{"compound": "Sc2Se2S", "space_group": "R-3m", "method": "rev-vdW-DF2", "ρ [g/cc]": 4.11, "E_compound − E_competing phases [meV/atom]": 64}
{"compound": "SmInS3", "space_group": "Pmc2_1", "observed": "SmInS3 (orthorhombic, Pbam): density = 5.04 g/cm³ (X-ray density)", "method": "hybrid DFT (HSE06)", "ρ [g/cc]": 5.17, "E_compound − E_competing phases [meV/atom]": 11}
{"compound": "Sc6Ni2Pd", "space_group": "P-3m1", "method": "DFT (r2SCAN)", "ρ [g/cc]": 4.82, "E_compound − E_competing phases [meV/atom]": 6, "cohesive energy Ec [eV atom⁻¹]": 4.62, "density of states at the Fermi level [per eV per atom]": 0.81}
{"compound": "V3Ga2N", "space_group": "P4_132", "observed": "density = 7.01 g/cm³ (cubic, calculated from X-ray cell)", "method": "DFT (r2SCAN)", "ρ [g/cc]": 7.22, "E_compound − E_competing phases [meV/atom]": 5, "cohesive energy Ec [eV atom⁻¹]": 4.77, "density of states at the Fermi level [per eV per atom]": 0.45}
{"compound": "Mo12N8F", "space_group": "Cm", "system": "without spin polarization", "method": "DFT (r2SCAN)", "ρ [g/cc]": 9.17, "cohesive energy Ec [eV atom⁻¹]": 5.50, "density of states at the Fermi level [per eV per atom]": 0.384}
{"compound": "Nb2PtS7", "space_group": "C2/m", "method": "r²SCAN+D4", "ρ [g/cc]": 5.08, "E_compound − E_competing phases [meV/atom]": 56, "density of states at the Fermi level [per eV per atom]": 0.11}
{"compound": "TaSi", "space_group": "Immm", "method": "DFT (r2SCAN)", "ρ [g/cc]": 10.62, "E_compound − E_competing phases [meV/atom]": 88, "cohesive energy Ec [eV atom⁻¹]": 6.77, "density of states at the Fermi level [per eV per atom]": 0.14}
{"compound": "Ag3Sn2Ge3P6", "space_group": "I-43m", "method": "DFT (r2SCAN)", "ρ [g/cc]": 5.47, "E_compound − E_competing phases [meV/atom]": -12, "cohesive energy Ec [eV atom⁻¹]": 3.43}
{"compound": "La2Pd5Ge2", "space_group": "P4/mmm", "method": "DFT (r2SCAN)", "ρ [g/cc]": 9.21, "E_compound − E_competing phases [meV/atom]": 27, "cohesive energy Ec [eV atom⁻¹]": 4.86, "density of states at the Fermi level [per eV per atom]": 0.46}
{"compound": "Sb4Te3S3", "space_group": "Pmc21", "method": "r²SCAN+rVV10", "ρ [g/cc]": 5.58, "E_compound − E_competing phases [meV/atom]": 44, "cohesive energy Ec [eV atom⁻¹]": 2.97}
{"compound": "Ni2SbSe2", "space_group": "P6_3/mmc", "method": "r²SCAN+rVV10", "ρ [g/cc]": 7.31, "E_compound − E_competing phases [meV/atom]": 29, "cohesive energy Ec [eV atom⁻¹]": 3.92, "density of states at the Fermi level [per eV per atom]": 0.40}
{"compound": "hafnium titanate", "space_group": "P2/c", "observed": "HfTiO4 (Pbcn): density = 7.21 g/cm³", "method": "r²SCAN+rVV10", "ρ [g/cc]": 7.74, "cohesive energy Ec [eV atom⁻¹]": 7.45}
{"compound": "CaZnF4", "space_group": "I41/a", "method": "DFT (r2SCAN)", "ρ [g/cc]": 3.97, "E_compound − E_competing phases [meV/atom]": 13, "cohesive energy Ec [eV atom⁻¹]": 4.58}
{"compound": "La3Ni6Zn5", "space_group": "Immm", "method": "DFT (r2SCAN)", "ρ [g/cc]": 7.71, "E_compound − E_competing phases [meV/atom]": 36, "cohesive energy Ec [eV atom⁻¹]": 3.70, "density of states at the Fermi level [per eV per atom]": 0.60}
{"compound": "spinel nickel germanate", "method": "r²SCAN+U+rVV10", "ρ [g/cc]": 6.08, "E_compound − E_competing phases [meV/atom]": -43}
{"compound": "Zn2SiTe4", "space_group": "I-42m", "method": "DFT (r2SCAN)", "ρ [g/cc]": 5.20, "E_compound − E_competing phases [meV/atom]": 17, "cohesive energy Ec [eV atom⁻¹]": 2.74}
{"compound": "MnPdAs", "space_group": "F-43m", "method": "DFT (r2SCAN)", "ρ [g/cc]": 7.39, "E_compound − E_competing phases [meV/atom]": 52, "cohesive energy Ec [eV atom⁻¹]": 3.80, "density of states at the Fermi level [per eV per atom]": 0.33}
{"compound": "CuScSeS", "space_group": "P3m1", "method": "r²SCAN+rVV10", "ρ [g/cc]": 4.79, "cohesive energy Ec [eV atom⁻¹]": 4.91}
{"compound": "thallium tetrafluoroborate", "space_group": "Pnma", "method": "r²SCAN+rVV10", "ρ [g/cc]": 5.47, "E_compound − E_competing phases [meV/atom]": -154, "cohesive energy Ec [eV atom⁻¹]": 4.88}
{"compound": "FeCoGa4", "space_group": "I4/mmm", "method": "DFT (r2SCAN)", "ρ [g/cc]": 7.22, "E_compound − E_competing phases [meV/atom]": -9, "cohesive energy Ec [eV atom⁻¹]": 3.63, "density of states at the Fermi level [per eV per atom]": 0.34}
{"compound": "Fe8Co2Ge", "space_group": "P-1", "method": "DFT (r2SCAN)", "ρ [g/cc]": 8.22, "E_compound − E_competing phases [meV/atom]": 21, "cohesive energy Ec [eV atom⁻¹]": 4.70, "density of states at the Fermi level [per eV per atom]": 0.50}
{"compound": "ZrNiGe2", "space_group": "Pbam", "method": "DFT (r2SCAN)", "ρ [g/cc]": 7.88, "E_compound − E_competing phases [meV/atom]": 57, "cohesive energy Ec [eV atom⁻¹]": 5.11, "density of states at the Fermi level [per eV per atom]": 0.47}
{"compound": "Sc2AgAl", "space_group": "P4/mmm", "method": "DFT (r2SCAN)", "ρ [g/cc]": 4.73, "E_compound − E_competing phases [meV/atom]": 2, "cohesive energy Ec [eV atom⁻¹]": 4.00, "density of states at the Fermi level [per eV per atom]": 0.57}
{"compound": "LiCaSb", "space_group": "F-43m", "method": "DFT (r2SCAN)", "ρ [g/cc]": 3.77, "E_compound − E_competing phases [meV/atom]": 175, "cohesive energy Ec [eV atom⁻¹]": 3.00}
{"compound": "Nb2Se2S", "space_group": "P21/m", "method": "DFT (r2SCAN)", "ρ [g/cc]": 6.28, "E_compound − E_competing phases [meV/atom]": 38, "cohesive energy Ec [eV atom⁻¹]": 5.28, "density of states at the Fermi level [per eV per atom]": 0.37}
{"compound": "ScInTe3", "space_group": "Cmc2_1", "method": "optB86b-vdW", "ρ [g/cc]": 5.52, "E_compound − E_competing phases [meV/atom]": 23}
{"compound": "Zr4GeC2", "space_group": "Cmcm", "method": "DFT (r2SCAN)", "ρ [g/cc]": 6.69, "E_compound − E_competing phases [meV/atom]": 40, "cohesive energy Ec [eV atom⁻¹]": 6.89, "density of states at the Fermi level [per eV per atom]": 0.43}
{"compound": "Bi3OTe3", "space_group": "P6_3/m", "method": "r²SCAN+rVV10", "ρ [g/cc]": 7.51, "E_compound − E_competing phases [meV/atom]": 133, "cohesive energy Ec [eV atom⁻¹]": 2.96, "density of states at the Fermi level [per eV per atom]": 0.17}
{"compound": "AgCu2PSe4", "space_group": "I-42m", "method": "r²SCAN+rVV10", "ρ [g/cc]": 5.64, "E_compound − E_competing phases [meV/atom]": 5, "cohesive energy Ec [eV atom⁻¹]": 3.40}
{"compound": "Na3BN2", "space_group": "P2_1/c", "observed": "density = 2.15 g/cm³ (monoclinic, X-ray density from lattice parameters)", "method": "DFT (r2SCAN)", "ρ [g/cc]": 2.19, "E_compound − E_competing phases [meV/atom]": -151, "cohesive energy Ec [eV atom⁻¹]": 3.81}
{"compound": "Cu18Sc17VO36", "space_group": "P-3m1", "method": "r²SCANh", "ρ [g/cc]": 4.64, "E_compound − E_competing phases [meV/atom]": 8}
{"compound": "Y27SnN26", "space_group": "Fm-3m", "method": "r²SCANh", "ρ [g/cc]": 5.87, "E_compound − E_competing phases [meV/atom]": 127}